Calculated properties

compound, space group, case, method, result
TaWSe₄, No. 187, +4.5% biaxial strain parallel to (0001), rev-vdW-DF2, volume 22.9 Å³/atom
AuTlTe₂, No. 119, lattice fixed to that of AgTlTe₂, r2SCAN+rVV10, mean Fermi velocity 7.221 10⁵ m/s